Calculated properties

Crystal  Space group  Case  Method  Formation energy [eV]
RhHfGe  #157  neutral V_Ge (next to 3 Hf and 6 Rh), supercell size: 27 atoms, reference: pure elements  DFT-PBEsol  1.84
HfPTe  #12  neutral P_i, supercell size: 30 atoms, reference: pure elements  DFT-PBEsol  2.36